First-principles data

According to r2SCAN+rVV10, the band of the bend of OH bonded to Al (mixed with the Al-O stretch of OH bonded to Al; the higher in wavenumber of 2 such; 2 modes per cell) on amorphous Al2O3 surface carrying 7.2 × 10¹⁴ OH/cm² (cell covering 1.1 square nanometres) (remark: such values missed their lab check in r2SCAN+rVV10; one small patch, and a learned potential made the glass) has a harmonic wavenumber of the band's lowest mode of 729 cm-1 and a harmonic wavenumber of the band's highest mode of 754 cm-1.
At the ωB97M-V//r2SCAN+rVV10 level, hexafluoroacetylacetone (enol) adsorbed on bare amorphous InGaZnO4 (coverage 0.86 per nm², reacted: split into C5HO2F6 (on In and Zn) and H (on O), 1 O-H bond opened) (remark: not checked against measurements; one small patch, and a learned potential made the glass; other products may be lower) shows a reactive adsorption energy from the gas (negative if exothermic) of -2.68 eV.